{"formula": "a-Si3N4 with an areal density of 4.3 per nm² for NH2 and 4.3 per nm² for NH", "case": "reaction N-H* + Si2H6 → N-SiH3* + SiH4, 1.16 nm² supercell, gas pressure 10 Pa", "xc": "transition-state theory on rev-vdW-DF2//r²SCAN+rVV10", "remark": "this method missed its lab check on sticking probabilities; a lower path may exist; its edge-sharing tetrahedra may be unusually reactive; one patch of a glass that a learned potential made; the slab has a lower form; with estimated vibrations", "log10 of the net turnover frequency in s⁻¹ at 150 °C, neglecting competing reactions": -9.6, "log10 of the net turnover frequency in s⁻¹ at 250 °C, neglecting competing reactions": -7.6, "log10 of the net turnover frequency in s⁻¹ at 350 °C, neglecting competing reactions": -6.2, "log10 of the net turnover frequency in s⁻¹ at 450 °C, neglecting competing reactions": -5.2}
{"formula": "amorphous HfO2 with 6.7 OH/nm²", "case": "reaction O-H* + Hf(MeCp)2Me2 → O-Hf(MeCp)Me2* + MeCpH (Hf(MeCp)2Me2 = dimethylbis(methylcyclopentadienyl)hafnium) at a full inhibitor layer of acetic acid (bound by AcOH + OH* → C2H3O2* + H2O; 6.7 per nm²), less one molecule per cell,, 1.19 nm² supercell, gas pressure 10 Pa", "xc": "transition-state theory on ωB97M-V//r²SCAN+rVV10", "remark": "not checked against measurements; a higher saddle may lie on the way; a surface atom is drawn up, over an unknown barrier; from a constrained structure, not a true saddle; one patch of a glass that a learned potential made; the true top may be higher; with estimated vibrations", "log10 of the net turnover frequency in s⁻¹ at 150 °C, neglecting competing reactions": -21.0, "log10 of the net turnover frequency in s⁻¹ at 250 °C, neglecting competing reactions": -17.5, "log10 of the net turnover frequency in s⁻¹ at 350 °C, neglecting competing reactions": -15.1}
{"formula": "clean (110) surface of molybdenum", "case": "reaction Ru(EtCp)2 → Ru(EtCp)* + EtCp* (Ru(EtCp)2 = bis(ethylcyclopentadienyl)ruthenium) at a full inhibitor layer of bis(dimethylamino)dimethylsilane (bound by SiMe2(NMe2)2 → SiC6H17N2* + ½ H2; 2.0 per nm²), 1.54 nm² supercell, gas pressure 10 Pa", "xc": "transition-state theory on optB88-vdW//r²SCAN+rVV10", "remark": "not checked against measurements; from a constrained structure, not a true saddle; the inhibitors move aside, over an unknown barrier; the product can fall back, so it assumes a further step that takes 1 s; with estimated vibrations", "log10 of the net turnover frequency in s⁻¹ at 150 °C, neglecting competing reactions": -6.9, "log10 of the net turnover frequency in s⁻¹ at 250 °C, neglecting competing reactions": -8.2, "log10 of the net turnover frequency in s⁻¹ at 350 °C, neglecting competing reactions": -9.2}
{"formula": "methyl-functionalized amorphous SiO2 (model of SiOCH) with 2.8 Si-CH3/nm² and 1.4 OH/nm²", "case": "reaction O-H* + Ru(tmm)(CO)3 → O-Ru(CO)3(tmm·H)* (Ru(tmm)(CO)3 = tricarbonyl(trimethylenemethane)ruthenium) at a full inhibitor layer of butylphosphonic acid (bound by BuPO3H2 + OH* → PC4H10O3* + H2O; 0.7 per nm²), 1.45 nm² supercell, gas pressure 10 Pa", "xc": "transition-state theory on ωB97M-V//r²SCAN+rVV10", "remark": "not checked against measurements; one patch of a glass that a learned potential made; the product can fall back, so it assumes a further step that takes 1 s; the slab may have a lower form; with estimated vibrations", "log10 of the net turnover frequency in s⁻¹ at 150 °C, neglecting competing reactions": -14.2, "log10 of the net turnover frequency in s⁻¹ at 250 °C, neglecting competing reactions": -12.8, "log10 of the net turnover frequency in s⁻¹ at 350 °C, neglecting competing reactions": -12.9}
{"formula": "clean (0001) surface of ruthenium", "case": "reaction Ru(dmbd)(CO)3 → Ru(dmbd)(CO)2* + CO* (Ru(dmbd)(CO)3 = tricarbonyl(2,3-dimethylbutadiene)ruthenium) at a full inhibitor layer of trimethoxy(propyl)silane (bound by Si(nPr)(OMe)3 → SiC6H15O3* + ½ H2; 1.9 per nm²), less one molecule per cell,, 1.57 nm² supercell, gas pressure 10 Pa", "xc": "transition-state theory on optB88-vdW//r²SCAN+rVV10", "remark": "not checked against measurements; from a constrained structure, not a true saddle; with estimated vibrations", "log10 of the net turnover frequency in s⁻¹ at 150 °C, neglecting competing reactions": 4.2, "log10 of the net turnover frequency in s⁻¹ at 250 °C, neglecting competing reactions": 4.1, "log10 of the net turnover frequency in s⁻¹ at 350 °C, neglecting competing reactions": 4.1}
{"formula": "amorphous Al2O3 with 7.2 OH/nm²", "case": "reaction O-H* + Mo(NtBu)2(NMe2)2 → O-Mo(NtBu)2(NMe2)* + HNMe2 (Mo(NtBu)2(NMe2)2 = bis(tert-butylimido)bis(dimethylamido)molybdenum) at a full inhibitor layer of acetylacetone (enol) (bound by Hacac + OH* → C5H7O2* + H2O; 3.6 per nm²), less one molecule per cell,, 1.11 nm² supercell, gas pressure 10 Pa", "xc": "transition-state theory on rev-vdW-DF2//r²SCAN+rVV10", "remark": "not checked against measurements; a lower path may exist; crowded by its periodic images; one patch of a glass that a learned potential made; the slab has a lower form; with estimated vibrations", "log10 of the net turnover frequency in s⁻¹ at 150 °C, neglecting competing reactions": -21.5, "log10 of the net turnover frequency in s⁻¹ at 250 °C, neglecting competing reactions": -18.8, "log10 of the net turnover frequency in s⁻¹ at 350 °C, neglecting competing reactions": -16.9}
{"formula": "clean (111) surface of copper", "case": "reaction Hf(NEtMe)4 → Hf(NEtMe)3* + NEtMe* (Hf(NEtMe)4 = tetrakis(ethylmethylamido)hafnium), 1.48 nm² supercell, gas pressure 10 Pa", "xc": "transition-state theory on optB88-vdW//r²SCAN+rVV10", "remark": "r2SCAN+rVV10 missed its lab check on sticking probabilities; the product can fall back, so it assumes a further step that takes 1 s", "log10 of the net turnover frequency in s⁻¹ at 150 °C, neglecting competing reactions": 3.4, "log10 of the net turnover frequency in s⁻¹ at 250 °C, neglecting competing reactions": -0.2, "log10 of the net turnover frequency in s⁻¹ at 350 °C, neglecting competing reactions": -2.8, "log10 of the net turnover frequency in s⁻¹ at 450 °C, neglecting competing reactions": -4.6}
{"formula": "bare W(110)", "case": "reaction TaCl5 → TaCl5* (between the inhibitors) at a full inhibitor layer of (dimethylamino)trimethylsilane (bound by SiMe3(NMe2) → SiC5H14N* + ½ H2; 2.0 per nm²), 1.48 nm² cell, gas at 10 Pa", "xc": "transition-state theory on optB88-vdW//r²SCAN+rVV10", "remark": "not checked against measurements; from a constrained structure, not a true saddle; the inhibitors move aside, over an unknown barrier; the top may be a constrained point on the way into the layer; with estimated vibrations", "log10 of the net turnover frequency in s⁻¹ at 250 °C, neglecting competing reactions": -0.1, "log10 of the net turnover frequency in s⁻¹ at 400 °C, neglecting competing reactions": -0.2, "log10 of the net turnover frequency in s⁻¹ at 550 °C, neglecting competing reactions": -0.2}
{"formula": "TiN (100), bare", "case": "reaction [C5H7O2]* + Mo(PhEt)2 → [C5H7O2]Mo(PhEt)* + PhEt (Mo(PhEt)2 = bis(ethylbenzene)molybdenum) at a full inhibitor layer of acetylacetone (enol) (bound by Hacac → C5H7O2* + ½ H2; 3.4 per nm²), less one molecule per cell,, 1.78 nm² supercell, gas pressure 10 Pa", "xc": "transition-state theory on rev-vdW-DF2//r²SCAN+rVV10", "remark": "not checked against measurements; from a constrained structure, not a true saddle; its electronic state is in doubt; with estimated vibrations", "log10 of the net turnover frequency in s⁻¹ at 150 °C, neglecting competing reactions": -31.8, "log10 of the net turnover frequency in s⁻¹ at 250 °C, neglecting competing reactions": -26.0, "log10 of the net turnover frequency in s⁻¹ at 350 °C, neglecting competing reactions": -22.1}